Simulation summary

DFT-r2SCAN predicts that Sr3Al2P4 in C2/c has a rms displacement at 298 K (P, a) of 0.089 Å, a rms displacement at 298 K (P, b) of 0.082 Å and a rms displacement at 298 K (P, c) of 0.099 Å.
r2SCAN+rVV10 gives Na2CdTeS in P3m1 a rms displacement at 298 K (Na, c) of 0.163 Å, a rms displacement at 298 K (Na, perpendicular to c) of 0.151 Å, a rms displacement at 298 K (Cd, c) of 0.133 Å, a rms displacement at 298 K (Cd, perpendicular to c) of 0.132 Å, a rms displacement at 298 K (Te, c) of 0.123 Å and a rms displacement at 298 K (Te, perpendicular to c) of 0.121 Å.
DFT-r2SCAN predicts that Ca2AgCuF8 in P-1 has a rms displacement at 298 K (Ag, a) of 0.101 Å, a rms displacement at 298 K (Ag, b) of 0.092 Å, a rms displacement at 298 K (Ag, c) of 0.104 Å, a rms displacement at 298 K (Ca, a) of 0.088 Å, a rms displacement at 298 K (Ca, b) of 0.092 Å and a rms displacement at 298 K (Ca, c) of 0.087 Å.
r2SCAN+rVV10 gives Mg2HgCdSe4 in I-42m a rms displacement at 298 K (Mg, c) of 0.133 Å, a rms displacement at 298 K (Mg, perpendicular to c) of 0.133 Å, a rms displacement at 298 K (Hg, c) of 0.172 Å, a rms displacement at 298 K (Hg, perpendicular to c) of 0.167 Å, a rms displacement at 298 K (Cd, c) of 0.148 Å and a rms displacement at 298 K (Cd, perpendicular to c) of 0.143 Å.
DFT-r2SCAN predicts that Ba2CuTeO6 in P-1 has a rms displacement at 298 K (Ba, a) of 0.083 Å, a rms displacement at 298 K (Ba, b) of 0.088 Å, a rms displacement at 298 K (Ba, c) of 0.097 Å, a rms displacement at 298 K (Cu, a) of 0.073 Å, a rms displacement at 298 K (Cu, b) of 0.085 Å and a rms displacement at 298 K (Cu, c) of 0.069 Å.
DFT-r2SCAN gives LiScGeO4 in Pnma a rms displacement at 298 K (Li, a) of 0.218 Å, a rms displacement at 298 K (Li, b) of 0.158 Å, a rms displacement at 298 K (Li, c) of 0.123 Å, a rms displacement at 298 K (Sc, a) of 0.066 Å, a rms displacement at 298 K (Sc, b) of 0.068 Å and a rms displacement at 298 K (Sc, c) of 0.069 Å.
r2SCAN+rVV10 predicts that Sr5SnTe6 in C2/m has a rms displacement at 298 K (Te, a) of 0.109 Å, a rms displacement at 298 K (Te, b) of 0.109 Å and a rms displacement at 298 K (Te, c) of 0.109 Å.
r2SCAN+U predicts that β1-K2UF6 has a rms displacement at 298 K (K, c) of 0.143 Å, a rms displacement at 298 K (K, perpendicular to c) of 0.109 Å, a rms displacement at 298 K (U, c) of 0.068 Å, a rms displacement at 298 K (U, perpendicular to c) of 0.083 Å, a rms displacement at 298 K (F, c) of 0.111 Å and a rms displacement at 298 K (F, perpendicular to c) of 0.113 Å.
DFT-r2SCAN predicts that LaAlIrO6 in P-31c has a rms displacement at 298 K (O, c) of 0.091 Å and a rms displacement at 298 K (O, perpendicular to c) of 0.085 Å.
r2SCAN+U gives CrF3 in R-3c a rms displacement at 298 K (Cr, c) of 0.066 Å, a rms displacement at 298 K (Cr, perpendicular to c) of 0.070 Å, a rms displacement at 298 K (F, c) of 0.098 Å and a rms displacement at 298 K (F, perpendicular to c) of 0.094 Å.
DFT-r2SCAN gives Li2SeO4·H2O in P2_1 a rms displacement at 298 K (Se, a) of 0.108 Å, a rms displacement at 298 K (Se, b) of 0.102 Å, a rms displacement at 298 K (Se, c) of 0.098 Å, a rms displacement at 298 K (O, a) of 0.141 Å, a rms displacement at 298 K (O, b) of 0.144 Å and a rms displacement at 298 K (O, c) of 0.138 Å.
DFT-r2SCAN gives double perovskite Sr2EuRuO6 a rms displacement at 298 K (Sr, a) of 0.090 Å, a rms displacement at 298 K (Sr, b) of 0.090 Å, a rms displacement at 298 K (Sr, c) of 0.089 Å, a rms displacement at 298 K (Eu, a) of 0.068 Å, a rms displacement at 298 K (Eu, b) of 0.065 Å and a rms displacement at 298 K (Eu, c) of 0.068 Å.
DFT-r2SCAN gives Ge3O4 in P42/mbc a rms displacement at 298 K (Ge, c) of 0.080 Å, a rms displacement at 298 K (Ge, perpendicular to c) of 0.085 Å, a rms displacement at 298 K (O, c) of 0.073 Å and a rms displacement at 298 K (O, perpendicular to c) of 0.095 Å.
r2SCAN+U predicts that RbCr3O8 in C2/m has a rms displacement at 298 K (Rb, a) of 0.178 Å, a rms displacement at 298 K (Rb, b) of 0.151 Å, a rms displacement at 298 K (Rb, c) of 0.118 Å, a rms displacement at 298 K (Cr, a) of 0.093 Å, a rms displacement at 298 K (Cr, b) of 0.079 Å and a rms displacement at 298 K (Cr, c) of 0.100 Å.
DFT-r2SCAN gives β-RuP4 a rms displacement at 298 K (Ru, a) of 0.050 Å, a rms displacement at 298 K (Ru, b) of 0.050 Å, a rms displacement at 298 K (Ru, c) of 0.051 Å, a rms displacement at 298 K (P, a) of 0.060 Å, a rms displacement at 298 K (P, b) of 0.060 Å and a rms displacement at 298 K (P, c) of 0.060 Å.
DFT-r2SCAN predicts that TiCuGe in Pnma has a rms displacement at 298 K (Ti, a) of 0.071 Å, a rms displacement at 298 K (Ti, b) of 0.075 Å, a rms displacement at 298 K (Ti, c) of 0.076 Å, a rms displacement at 298 K (Cu, a) of 0.092 Å, a rms displacement at 298 K (Cu, b) of 0.084 Å and a rms displacement at 298 K (Cu, c) of 0.077 Å.